Within DFT-r2SCAN, famatinite Cu3SbS4 (I-42m) is found to have a reflectance (450 nm) of 30 %, a reflectance (550 nm) of 26 %, a reflectance (633 nm) of 28 % and a reflectance (650 nm) of 28 %.